DFT results

DD-PBE0 on HSE06 geometries predicts that the V_O–La_Zr complex in monoclinic zirconia (charge +2, spin 1/2, on the O site with 3 Zr at a mean 2.09 Å, about C1 symmetry, nucleus: Zr with 6 O at 1.98 to 2.15 Å, 2.15 Å from the atom with the most spin) has a ⁹¹Zr nuclear quadrupole coupling constant (NQCC) of 53.7 MHz and a ∫(ρ↑ − ρ↓) dV over the atom's Voronoi cell of -0.023 electrons.
PBEsol on HSE06 geometries gives the Sc_Hf–Al_Zr complex in HZO (Pc) (polar orthorhombic phase, Hf and Zr in alternate (001) planes, charge -1, spin 1/2, about C1 symmetry, nucleus: Zr with 7 O at 2.01 to 2.41 Å, 2.41 Å from the atom with the most spin) (remark: this charge is never the stable one) a ⁹¹Zr nuclear quadrupole coupling constant (NQCC) of -31.4 MHz and a ∫(ρ↑ − ρ↓) dV over the atom's Voronoi cell of -0.009 electrons.